Simulation summary

| Compound | Symmetry | Case | Theory | Density of states within about 0.2 eV of the Fermi level [states/eV per atom] |
|---|---|---|---|---|
| Cu2Al3 | P-3m1, trigonal | cell parameters taken from Pt2Al3 | r²SCAN-L | 0.318 |
| SrInB2O6 | R-3 | - | HSE06 | 0.467 |